Computed values

formula; space group; system; theory; result
PdAuNiSn₂; P3m1, no. 156; -; sX-LDA; density of electronic states g(E) within roughly 0.2 eV on either side of the Fermi level 0.276 states/eV per atom
In₄NAs₃; Amm2, no. 38; -1.5% biaxial strain in the (001) plane; r²SCAN; "density of electronic states g(E) within roughly 0.2 eV on either side of the Fermi level 0.120 states/eV per atom; strain energy 2.709 meV/atom; mean in-plane stress (negative in compression) -1.190 GPa"
Ag2CuZn; P4mm; -; HSE06; bulk elastic modulus 98 GPa
BaCaBiF; P4/nmm, no. 129; -; DD-PBE0; calculated minimum direct energy gap 1.897 eV